crystal & symmetry & case & method & remark & result & experiment \\
\hline
tetragonal ordered HfSn$_{0.5}$Ge$_{0.5}$O$_{4}$ & I-4m2 & - & DSH & - & theoretical band gap 6.21 eV & - \\
tetragonal Pt$_{5}$Pd$_{3}$ & P4/mmm & (110) surface plane, 5.9 Å film & HSE06 & - & theoretical band gap 0.00 eV & - \\
delta-FeAl$_{3}$Si$_{2}$ & Pbcn & substitutional Zn impurity at the Si site, 1 in 8 & r2SCAN & doubtful: the average over energy may be far from the value at the Fermi level itself, and can even change the other way & density of states within about 0.4 eV of the Fermi level 0.261 states/eV per atom & - \\
tetragonal NiRu$_{8}$ & I4/mmm & - & r2SCAN & - & density 12.03 g/cm³; mean distance to the nearest neighbour 2.651 Å; lattice constant a 7.984 Å; lattice constant c 3.756 Å; mean distance from Ru to its 12 nearest neighbours 2.660 Å & - \\
MgNbRuAl & F-43m & (110) surface, 13.3 Å film & HISS & - & theoretical band gap 0.00 eV & - \\
beta-Ba$_{2}$TiO$_{4}$ & - & - & r2SCAN+rVV10 & doubtful: it includes the strain energy of another functional's geometry & energy of formation -3.35 eV/atom & formation enthalpy = -538 kcal/mol (298 K) \\
rhombohedral Mg$_{9}$LaY$_{2}$ & R-3m & substitutional Sr impurity at the La site, 1 in 4 & r2SCAN+SOC & - & density of states within about 0.4 eV of the Fermi level 0.792 states/eV per atom & - \\
orthorhombic Ni$_{3}$Cu$_{2}$Ga & Cmmm & neutral Ni vacancy (next to 6 Cu, 2 Ga and 4 Ni), 36-atom cell, from the pure elements & r2SCAN & - & defect formation energy 1.19 eV & - \\
tetragonal MnAu$_{5}$Cu & P4/mmm & - & vdW-DF-cx & - & density of states within about 0.4 eV of the Fermi level 0.330 states/eV per atom; largest spin moment on one atom 4.191 μB & - \\
In3BiTe & P21/m & (010) surface, 4.7 Å film & vdW-DF-cx & doubtful & work function 4.01 eV & - \\
tetragonal RbNa$_{2}$TaSe$_{4}$ & I-42m & (100) surface plane, 7.5 Å film & HSE06 & - & mean distance to the nearest neighbour 2.637 Å; distance between the film's outermost nuclei 6.840 Å; shortest distance between two atoms 2.363 Å & - \\
alpha-Mg$_{2}$C$_{3}$ & - & - & HSE06 & - & volume 12.5 Å³/atom & - \\